First-principles data

crystal  space group  case  functional  remark  result  observed
Bi2CoFeO6  P4mm  -  HSE06 hybrid DFT  -  computed least direct gap 3.12 eV  -
ordered AlSb0.5As0.5  I-42d  -  r2SCAN meta-GGA  -  bulk modulus 65 GPa  -
Ti5O  C2/m  -  r2SCAN meta-GGA  -  density 4.76 g/cm³; energy above competing phases 24 meV/atom; cohesive energy 5.38 eV/atom; states at Fermi level 0.60 per eV per atom  -
CaZn2As2  P-3m1  -  r2SCAN's bands fitted to HSE06's (with spin-orbit coupling)  -  band gap of the bands used, in HSE06 with spin-orbit coupling 1.13 eV  -
Sc4GaTe3  P2/c  -  r2SCAN+rVV10  -  energy of formation -1.19 eV per atom  -
CaCuIn2  Cmcm  -  r2SCAN meta-GGA  -  phonon-limited resistivity at 300 K along the best direction in r2SCAN, with any correction for spin-orbit coupling 12.56 μΩ cm  -
Sc5N4  I4/m  -  r2SCAN, with independent particles  -  film's extinction coefficient k at 365 nm 1.06; film's refractive index n at 365 nm 2.84  -
calcium metagermanate  I41/a  -  r2SCANh  -  static permittivity 9.9  CaGeO3 (perovskite, Pnma): static permittivity = 25 (approximate, decompressed high-pressure phase, infrared reflectivity)
In3Te2  P-3m1  -  r2SCAN+rVV10  -  energy of formation -0.22 eV per atom  -
ScNb3O9  P21/m  -  r2SCAN meta-GGA  -  volume 11.7 Å³ per atom  -
SbCl4F  I-4  -  r2SCAN+D4  -  density 2.88 g/cm³; energy above competing phases -1 meV/atom  -
Li4CrSbO6  C2  -  Boltzmann equation in r2SCAN+U  without scattering by spins  ratio of the best direction's lattice thermal conductivity to the worst's at 300 K by the Boltzmann equation in r2SCAN+U 1.52; lattice thermal conductivity in its worst direction at 300 K by the Boltzmann equation in r2SCAN+U 3.01 W/(m K); mean lattice thermal conductivity in r2SCAN+U at 300 K 3.97 W/(m K)  -
ScZr4N4  I4/m  -  r2SCAN meta-GGA  -  energy of formation -1.79 eV per atom  -
Y2Si  Cmcm  -  r2SCAN meta-GGA  -  resistivity at 300 K of a square wire 8 nm wide in r2SCAN, with any correction for spin-orbit coupling 87.5 μΩ cm; Drude lifetime of the electrons at 300 K 26.1 fs; phonon-limited resistivity at 77 K by Ziman's formula in r2SCAN, with any correction for spin-orbit coupling 10.74 μΩ cm; plasma energy in r2SCAN 1.75 eV; rise of the phonon-limited resistivity with temperature at 300 K in r2SCAN, with any correction for spin-orbit coupling 0.358 % per K; ratio of the highest to the lowest resistivity by direction in r2SCAN, with any correction for spin-orbit coupling 1.90  -
Sc5Si6  Cmmm  -  linear response in r2SCAN  -  electron-phonon coupling λ 0.24  -
ecandrewsite (zinc metatitanate)  -  -  r2SCAN meta-GGA  -  density 5.20 g/cm³; energy above competing phases 9 meV/atom; cohesive energy 5.59 eV/atom  density = 5.12 g/cm³ (298 K)
Ca3Al2Sn2SiO12  I41/acd  -  HSE06 hybrid DFT  -  net moment 0.00 μB per atom  -
Rb2Te2  Pbam  -  HSEsol  -  energy of formation -0.94 eV per atom  -
Cu2CdIn2Se5(100) surface  Cm  -  r2SCAN meta-GGA  -  surface energy 0.46 J/m²  -
ordered Mg0.25Cd0.5Zn0.25Se  I-42m  temperature: 600, bands: hse06, carriers: electrons, doping: 19  AMSET without the carriers' screening of phonons (r2SCAN's bands fitted to HSE06's, with spin-orbit coupling)  -  Seebeck coefficient with 10¹⁹ electrons per cm³ at 600 K by AMSET -165 μV/K; peak power factor with electrons at 600 K by AMSET 3.7 μW/(cm K²); peak power factor with electrons at 600 K by AMSET along the best axis 3.7 μW/(cm K²); ratio of the best axis's peak power factor with electrons at 600 K by AMSET to the worst axis's at that doping 1.1; peak figure of merit with electrons at 600 K for an assumed lattice 0.19  -
Ca14CuCdO16  Pmmm  -  r2SCAN+U  -  largest atomic moment 0.65 μB; magnetisation 0.00 T; lead of parallel spins over the best other order -4 meV per magnetic atom  -
elemental sulfur  R-3  -  HSE06 hybrid DFT  -  computed band gap 2.92 eV  S (Fddd): band gap = 2.65 eV (298 K)
MgNiGe2O6  R3  -  r2SCAN meta-GGA  -  volume 9.7 Å³ per atom  -
Mo2Si  I4/mcm  (111) surface  r2SCAN meta-GGA  -  surface energy 2.59 J/m²  -